Calculated properties

Be₂SiGeAs₄ (I4̄, No. 82) / PBE+D3(BJ) (remark: doubtful: it includes the strain energy of another functional's geometry) / BeGeAs₂–BeSiAs₂ mixing energy (I4̄2d endmembers as reference) 0.822 meV per atom